Simulation summary

one W adatom on Si(111):F (one F on each surface Si) by HSE06+D3(BJ)//r2SCAN+rVV10 (remark: the same calculation in r2SCAN+rVV10 missed its lab check on metal adatoms; the adatom is metastable, as it's lower once it enters or rearranges the surface; an idealized termination) -> atomic adsorption energy with respect to the isolated atom (negative means binding) -3.253 eV